Within GGA-PBEsol, CsYRuH₆ in F-43m is found to have a lowest optical phonon at the zone centre (negative if imaginary) of -104.3 cm⁻¹, a mean electronic relative permittivity of 5.900, a long-wavelength refractive index (mean over directions) of 2.429 and a birefringence (extraordinary less ordinary index) of 0.000.
MgBe2P2 in P-3m1 was studied in GGA-PBEsol, where its lowest optical phonon at the zone centre (negative if imaginary) equals 161.3 cm⁻¹, its mean lattice thermal conductivity at 300 K equals 15.09 W/(m K), its lattice thermal conductivity across the c axis at 300 K equals 16.32 W/(m K), its lattice thermal conductivity along the c axis at 300 K equals 12.63 W/(m K) and its mean lattice thermal conductivity at 300 K with a single isotope of each element equals 15.52 W/(m K).
CoNi₃ in R-3m (biaxially strained by +2.4% in the (0001) plane) was studied in GGA-PBEsol, where its lowest optical phonon at the zone centre (negative if imaginary) equals 112.2 cm⁻¹.
Within PBEsol0, hafnium diselenide in Pca2₁ is found to have a lowest optical phonon at the zone centre (negative if imaginary) of 60.79 cm⁻¹.
rubidium tellurite in P321 (biaxially strained by +1.5% in the (0001) plane, cell otherwise fixed) was studied in HISS, where its lowest optical phonon at the zone centre (negative if imaginary) equals 52.70 cm⁻¹.
Within HSE, WPd₃ in I4/mmm (at 5 gigapascals) is found to have a lowest optical phonon at the zone centre (negative if imaginary) of 126.7 cm⁻¹.
Within GGA-PBEsol, VIrCo in P6₃/mmc (biaxially strained by -1.5% in the (0001) plane) is found to have a lowest optical phonon at the zone centre (negative if imaginary) of 132.4 cm⁻¹.
WV₃S₈ in P-6m2 was studied in r2SCAN+D3(BJ), where its lowest optical phonon at the zone centre (negative if imaginary) equals 19.91 cm⁻¹.
Within r2SCAN+D3(BJ), Ti₂WMoS₂Se₆ in Pmm2 (biaxially strained by -1% in the (010) plane) is found to have a lowest optical phonon at the zone centre (negative if imaginary) of 22.57 cm⁻¹.
Within MACE-MPA-0 (machine-learned potential), YAlAs₂ in P3m1 is found to have a lowest optical phonon at the zone centre (negative if imaginary) of 45.60 cm⁻¹.
Within GGA-PBEsol, Al₄AsSbBi₂ in P2/m (at 0.5 gigapascals) is found to have a lowest optical phonon at the zone centre (negative if imaginary) of -31.09 cm⁻¹.
lanthanum niobate in I4₁/amd was studied in HSE, where its lowest optical phonon at the zone centre (negative if imaginary) equals 92.91 cm⁻¹.
Within PET-OMat-S (machine-learned potential), HfLiNi in I4mm is found to have a lowest optical phonon at the zone centre (negative if imaginary) of 156.2 cm⁻¹.
Within GGA-PBEsol, LiBeAs in P4/nmm (biaxially strained by -3% in the (100) plane) is found to have a lowest optical phonon at the zone centre (negative if imaginary) of 114.0 cm⁻¹, a mean lattice thermal conductivity at 300 K of 15.40 W/(m K), a lattice thermal conductivity across the c axis at 300 K of 18.45 W/(m K), a lattice thermal conductivity along the c axis at 300 K of 9.289 W/(m K) and a mean lattice thermal conductivity at 300 K with a single isotope of each element of 15.44 W/(m K).
Within PET-MAD-S 1.6 (machine-learned potential), VNbCSn in P-3m1 is found to have a lowest optical phonon at the zone centre (negative if imaginary) of 71.65 cm⁻¹.
Within HSE, Ga₃Al₂AsSb₄ in Imm2 is found to have a lowest optical phonon at the zone centre (negative if imaginary) of 49.38 cm⁻¹.